Calculated properties

[HSE06] tetragonal AlHf2 in No. 140, r2SCAN structure: mean Fermi velocity = 4.68 ×10⁵ m/s
[PBEsol] Chevrel phase Mo6CaS8, r2SCAN structure: mean Fermi velocity = 1.74 ×10⁵ m/s
[LAK] silver subfluoride (Ag2F) in No. 164, r2SCAN structure: mean Fermi velocity = 11.3 ×10⁵ m/s
[r2SCAN] hexagonal Ni12Li2P7 in No. 174, r2SCAN structure: mean Fermi velocity = 2.86 ×10⁵ m/s
[r2SCAN] hexagonal SnAgSc in No. 189, r2SCAN structure: mean Fermi velocity = 3.43 ×10⁵ m/s
[PBEsol] C14 Laves phase Re2Zr, r2SCAN structure: mean Fermi velocity = 3.68 ×10⁵ m/s
[HSE06] tetragonal SnNi2Sc2 in No. 127, r2SCAN structure: mean Fermi velocity = 5.98 ×10⁵ m/s
[r2SCAN] CsCl-type LuHg in Pm-3m, r2SCAN structure: mean Fermi velocity = 7.48 ×10⁵ m/s
[r²SCAN+SOC] BaCu4As2 in R-3m, r2SCAN structure: mean Fermi velocity = 5.65 ×10⁵ m/s
[LAK] luberoite (Pt5Se4), r2SCAN structure, axes b < a < c: mean Fermi velocity = 5.52 ×10⁵ m/s
[LAK] orthorhombic Rh8Ca3B6 in No. 69, r2SCAN structure, axes a < b < c: mean Fermi velocity = 4.93 ×10⁵ m/s
[r2SCAN] hexagonal Os3LuB2 in No. 191, r2SCAN structure: mean Fermi velocity = 5.15 ×10⁵ m/s
[PBEsol] trigonal Ti6O in No. 162, r2SCAN structure: mean Fermi velocity = 2.47 ×10⁵ m/s
[HSE06] monoclinic BaSb3 in No. 12, r2SCAN structure, axes c < b < a (remark: without dispersion, so weakly bound layers or chains may lie too far apart; its Fermi surface is small, so slight doping could change this greatly): mean Fermi velocity = 5.22 ×10⁵ m/s
[r2SCAN] ZrHg3 in Pm-3m, r2SCAN structure (remark: the lattice has imaginary phonons at 295 K in one or more functionals): mean Fermi velocity = 5.23 ×10⁵ m/s
[r2SCAN] TiCu3 in Pmmn, r2SCAN structure, axes a < c < b: mean Fermi velocity = 3.46 ×10⁵ m/s
[r2SCAN] Pd3Pb2As in Cmc21, r2SCAN structure, axes c < b < a: mean Fermi velocity = 6.21 ×10⁵ m/s
[r²SCAN+SOC] Sr2Pd3P3 in Immm, r2SCAN structure, axes a < b < c: mean Fermi velocity = 5.38 ×10⁵ m/s
[r2SCAN] hexagonal ZnZr5Sb3 in No. 193, r2SCAN structure: mean Fermi velocity = 3.73 ×10⁵ m/s
[HSE06] Y2C3 in I-43d, r2SCAN structure: mean Fermi velocity = 2.38 ×10⁵ m/s
[r2SCAN] tetragonal Ni2CaGe2 in No. 139, r2SCAN structure: mean Fermi velocity = 5.70 ×10⁵ m/s
[LAK] Pt5AgP in P4/mmm, r2SCAN structure (remark: the lattice has imaginary phonons at 295 K in one or more functionals): mean Fermi velocity = 5.77 ×10⁵ m/s
[HSE06] C15 YIr2 in Fd-3m, r2SCAN structure: mean Fermi velocity = 4.11 ×10⁵ m/s
[LAK] LaAuIn in P-62m, r2SCAN structure: mean Fermi velocity = 4.42 ×10⁵ m/s